{"compound": "hexagonal Mg₂W₃O₈", "space_group": "No. 186", "method": "r2SCAN+U", "density [g/cm³]": 8.40, "energy above competing phases [meV/atom]": 81}